Hf3VIr12 (P4/mmm) by r2SCAN => lattice constant a 3.907 Å, lattice constant c 15.66 Å
YPt3P (Pm) by r2SCAN => lattice constant a 3.976 Å, lattice constant b 3.978 Å, lattice constant c 5.486 Å